r2SCAN+rVV10 shifted to the HSE06 gap predicts that MgIn₆Cl₈ (R-3) has an energy at which direct absorption first reaches 1 per micrometre of 3.12 eV, a calculated offset of the absorption onset above the band gap of 0.02 eV, an energy at which direct absorption first reaches 10 per micrometre of 3.15 eV, an α at 589 nm (direct transitions only) of 0.00 per μm and a η_max of an ideal 0.5 μm thick solar cell (direct transitions only) of 3.3 %. r2SCAN shifted to the HSE06 gap predicts that TlC₄O₂F₂ (P-1) has an energy at which direct absorption first reaches 1 per micrometre of 4.19 eV, a calculated offset of the absorption onset above the band gap of 0.15 eV, an energy at which direct absorption first reaches 10 per micrometre of 4.40 eV, an α at 589 nm (direct transitions only) of 0.00 per μm and a η_max of an ideal 0.5 μm thick solar cell (direct transitions only) of 0.0 %.